{"formula": "Hf2TeSeH2I2", "sg": "Pm", "xc": "r2SCAN+D3(BJ)+SOC", "remark": "doubtful: it includes the strain energy of another functional's geometry", "HfTeHI–HfSeHI mixing energy (R3m endmembers as reference) [meV per atom]": 2.846}